Calculated properties

| Formula | Symmetry | Method | Remark | Highest zone-center phonon frequency [cm⁻¹] |
|---|---|---|---|---|
| Ag2Ni5 | I4/mmm | MACE-MPA-0 (machine-learned potential) | without LO-TO splitting | 247 |